Calculated properties

compound; symmetry; case; functional; calculated min. direct gap [eV]
Li3SbTe4; I-42m, no. 121; -; r2SCAN; 1.157
Ag2S4W; I-42m, no. 121; on the lattice of Ag2WSe4; DD-r2SCANH; 3.044
Hf3O8Sn; P-43m, no. 215; -; r2SCAN; 4.750
NaO8SbW2; I-4, no. 82; -; r2SCAN0; 4.741